Crystal & Symmetry & System & Theory & Result \\
\hline
GaAs & F-43m, No. 216 & ordered C-for-Ga substitution (1 per 8 Ga sites), neutral Ga7CAs8 cell of symmetry F-43m & PBEsol & mean a-axis lattice parameter in terms of the host cell 5.557 Å \\
AlN & P63mc & ordered alloy with Ca on 1 of 8 Al sites, wurtzite structure, neutral Al7CaN8 cell of symmetry Cm & PBEsol & mean a-axis lattice parameter in terms of the host cell 3.188 Å; mean lattice constant b (of the host's cell) 3.176 Å; mean c lattice constant per host cell 5.102 Å; mean cell angle β (of the host's cell) 90.69 degrees; mean cell angle γ (of the host's cell) 119.87 degrees \\
Si & Fd-3m & ordered alloy with As on 1 of 16 Si sites, neutral Si15As cell of symmetry F-43m & PBEsol & mean a-axis lattice parameter in terms of the host cell 5.439 Å \\
GaN & P63mc, No. 186 & ordered Fe-for-Ga substitution (1 per 8 Ga sites), wurtzite structure, neutral Ga7FeN8 cell of symmetry P3m1 & RPBE & mean a-axis lattice parameter in terms of the host cell 3.250 Å; mean c lattice constant per host cell 5.288 Å \\